Calculated properties

chromium(III) vanadate-III by the spin-polarised Bethe-Salpeter equation (on G0W0's levels from HSE06) => BSE energy of the first d-d exciton 1.96 eV